[r2SCAN-D4//ωB97X-D3(BJ)] gas-phase reaction TaBr4Cl + HCl → TaBr3Cl2 + HBr (remark: the same calculation in ωB97M-V missed its lab check on transition metals' reaction enthalpies): ΔH_rxn at 298 K = -4.9 kJ/mol
[CCSD(T)//ωB97X-D3(BJ)] formation of SiBr3 and GeH3Br from SiBr4 and GeH3 via gas-phase abstraction: ΔH_rxn at 298 K = 21.5 kJ/mol
[ωB97M-V//ωB97X-D3(BJ)] gas-phase abstraction Mo(PhEt)2 + CH3 → Mo(cyclo[C(CH2CH2)CHCHCHCHCH])(PhEt) + CH4, PhEt: ethylbenzene (remark: this method missed its lab check on transition metals' reaction enthalpies): ΔH_rxn at 298 K = -15.2 kJ/mol, reaction Gibbs energy ΔrG at 100 °C and 1 bar = -17.5 kJ/mol, reaction Gibbs energy ΔrG at 200 °C and 1 bar = -18.3 kJ/mol, reaction Gibbs energy ΔrG at 300 °C and 1 bar = -19.2 kJ/mol, reaction Gibbs energy ΔrG at 400 °C and 1 bar = -20.1 kJ/mol
[ωB97M-V//ωB97X-D3(BJ)] the gas-phase ligand exchange WOF4 + GeH4 → WH(O)F3 + GeH3F (remark: not checked against measurements): ΔH_rxn at 298 K = 76.9 kJ/mol, reaction Gibbs energy ΔrG at 100 °C and 1 bar = 65.6 kJ/mol, reaction Gibbs energy ΔrG at 200 °C and 1 bar = 62.5 kJ/mol, reaction Gibbs energy ΔrG at 300 °C and 1 bar = 59.4 kJ/mol, reaction Gibbs energy ΔrG at 400 °C and 1 bar = 56.4 kJ/mol
[PBE0-D3(BJ)//ωB97X-D3(BJ)] the gas-phase protolysis Ga(CH3)(NH2)2 + NH3 → Ga(NH2)3 + CH4: ΔH_rxn at 298 K = -36.4 kJ/mol
[CCSD(T)//ωB97X-D3(BJ)] gas-phase reaction Si(NH2)(OCH3)3 + NH3 → Si(NH2)2(OCH3)2 + CH3OH: ΔH_rxn at 298 K = 46.4 kJ/mol
[ωB97M-V//ωB97X-D3(BJ)] gas-phase reaction Ru(chd)(CO)2 + HOSiH2OSiH2OH → RuH(OSiH2OSiH2OH)(chd)(CO)2, second reactant: a molecular model of a pair of neighbouring silanols; surface modeled: silica; chd: 1,3-cyclohexadiene (remark: not checked against measurements; the new group bends back onto the metal, which a surface may not allow): ΔH_rxn at 298 K = -72.8 kJ/mol, reaction Gibbs energy ΔrG at 100 °C and 1 bar = 7.7 kJ/mol, reaction Gibbs energy ΔrG at 200 °C and 1 bar = 29.6 kJ/mol, reaction Gibbs energy ΔrG at 300 °C and 1 bar = 51.3 kJ/mol, reaction Gibbs energy ΔrG at 400 °C and 1 bar = 72.9 kJ/mol
[PBE0-D3(BJ)//ωB97X-D3(BJ)] gas-phase ligand exchange Rh(EtCp)(cod) + AlH3 → RhH(cod) + AlH2(EtCp), cod: 1,5-cyclooctadiene (remark: not checked against measurements): ΔH_rxn at 298 K = 116.3 kJ/mol
[r2SCAN-D4//ωB97X-D3(BJ)] gas-phase ligand exchange Cu(dmap)2 + SiH(CH3)3 → CuH(dmap) + Si(CH3)3(OCH(CH2N(CH3)2)(CH3)), dmap: 1-dimethylamino-2-propoxide (remark: not checked against measurements): ΔH_rxn at 298 K = 44.3 kJ/mol
[PW6B95-D3(BJ)//ωB97X-D3(BJ)] gas-phase ligand transfer Cu(iPr-amd) + AlI3 → CuI + Al(iPr-amd)I2, iPr-amd: N,N'-diisopropylacetamidinate (remark: not checked against measurements): ΔH_rxn at 298 K = -200.1 kJ/mol
[PW6B95-D3(BJ)//ωB97X-D3(BJ)] gas-phase oxidative addition Rh(MeC(NMe)2)(CO)2 + SiH2Cl2 → Rh(MeC(NMe)2)(SiH2Cl)Cl(CO)2, Me-amd: N,N'-dimethylacetamidinate (remark: the same calculation in ωB97M-V missed its lab check on transition metals' reaction enthalpies; the path may end in a higher isomer of the product): ΔH_rxn at 298 K = 5.5 kJ/mol
[PBE0-D3(BJ)//ωB97X-D3(BJ)] gas-phase protolysis TiCpCl3 + HCl → TiCl4 + CpH (remark: the same calculation in ωB97M-V missed its lab check on transition metals' reaction enthalpies): ΔH_rxn at 298 K = 31.4 kJ/mol
[r2SCAN-D4//ωB97X-D3(BJ)] gas-phase reaction Mo(CO)5 + Si(OH)3(Si(OH)3) → Mo(Si(OH)3)2(CO)5, second reactant: a molecular model of an oxygen vacancy, which is an Si-Si bond; surface modeled: silica (remark: not checked against measurements): ΔH_rxn at 298 K = -86.6 kJ/mol
[PBE0-D3(BJ)//ωB97X-D3(BJ)] SiH2Cl2 + GeH2 → GeH2ClSiH2Cl (insertion, gas phase): ΔH_rxn at 298 K = -161.2 kJ/mol
[PW6B95-D3(BJ)//ωB97X-D3(BJ)] formation of Hf(CH3O)3(HCHO) and H2O from Hf(CH3O)4 and OH via gas-phase abstraction (remark: the same calculation in ωB97M-V missed its lab check on transition metals' reaction enthalpies): ΔH_rxn at 298 K = -98.9 kJ/mol
[CCSD(T)//ωB97X-D3(BJ)] gas-phase reaction Al(CH3)(OH)Cl + H2O → Al(OH)2Cl + CH4: ΔH_rxn at 298 K = -127.5 kJ/mol
[r2SCAN-D4//ωB97X-D3(BJ)] the gas-phase protolysis Al(CH3)2Cl + (CH3)3CNH2 → Al((CH3)3CNH)(CH3)2 + HCl: ΔH_rxn at 298 K = 77.5 kJ/mol
[CCSD(T)//ωB97X-D3(BJ)] protolytic cleavage of a ligand from ZrCl4 by CH3C(O)OH yielding Zr(CH3C(O)O)Cl3 and HCl in the gas phase (remark: the same calculation in ωB97M-V missed its lab check on transition metals' reaction enthalpies): ΔH_rxn at 298 K = -20.4 kJ/mol
[ωB97M-V//ωB97X-D3(BJ)] formation of Ta(CH2)(CH3)2Cl2 and NH3 from Ta(CH3)3Cl2 and NH2 via gas-phase abstraction (remark: this method missed its lab check on transition metals' reaction enthalpies): ΔH_rxn at 298 K = -40.2 kJ/mol, reaction Gibbs energy ΔrG at 100 °C and 1 bar = -45.7 kJ/mol, reaction Gibbs energy ΔrG at 200 °C and 1 bar = -47.3 kJ/mol, reaction Gibbs energy ΔrG at 300 °C and 1 bar = -48.9 kJ/mol, reaction Gibbs energy ΔrG at 400 °C and 1 bar = -50.5 kJ/mol
[PBE0-D3(BJ)//ωB97X-D3(BJ)] gas-phase ligand exchange Ta(N(CH3)2)5 + AlH(CH3)2 → TaH(N(CH3)2)4 + Al(N(CH3)2)(CH3)2 (remark: not checked against measurements): ΔH_rxn at 298 K = -32.8 kJ/mol
[ωB97M-V//ωB97X-D3(BJ)] gas-phase reaction GeCl3F + HF → GeCl2F2 + HCl: ΔH_rxn at 298 K = 3.2 kJ/mol, reaction Gibbs energy ΔrG at 100 °C and 1 bar = 1.0 kJ/mol, reaction Gibbs energy ΔrG at 200 °C and 1 bar = 0.4 kJ/mol, reaction Gibbs energy ΔrG at 300 °C and 1 bar = -0.2 kJ/mol, reaction Gibbs energy ΔrG at 400 °C and 1 bar = -0.7 kJ/mol
[PBE0-D3(BJ)//ωB97X-D3(BJ)] the gas-phase oxidative addition RhCl(CO)2 + HF → RhHClF(CO)2 (remark: the same calculation in ωB97M-V missed its lab check on transition metals' reaction enthalpies): ΔH_rxn at 298 K = 33.9 kJ/mol
[r2SCAN-D4//ωB97X-D3(BJ)] gas-phase reaction MoCp2 + C6H5OH → MoH(OC6H5)Cp2, second reactant: a molecular model of a phenolic hydroxyl; surface modeled: an oxidised carbon mask, or a resist (remark: not checked against measurements): ΔH_rxn at 298 K = -126.2 kJ/mol
[PBE0-D3(BJ)//ωB97X-D3(BJ)] gas-phase reaction TaH2(CH3)Cl2 + H2 → TaH3Cl2 + CH4 (remark: the same calculation in ωB97M-V missed its lab check on transition metals' reaction enthalpies): ΔH_rxn at 298 K = -17.8 kJ/mol
[PBE0-D3(BJ)//ωB97X-D3(BJ)] ligand redistribution ZrHF3(g) + SiH4(g) → ZrH2F2(g) + SiH3F(g) (remark: not checked against measurements): ΔH_rxn at 298 K = 112.4 kJ/mol
[r2SCAN-D4//ωB97X-D3(BJ)] gas-phase reaction Sn(CH3O)Cl3 + CH3OH → Sn(CH3O)2Cl2 + HCl: ΔH_rxn at 298 K = 51.9 kJ/mol
[PW6B95-D3(BJ)//ωB97X-D3(BJ)] the gas-phase ligand exchange InH2Cl + SiH4 → InH3 + SiH3Cl (remark: not checked against measurements): ΔH_rxn at 298 K = 40.8 kJ/mol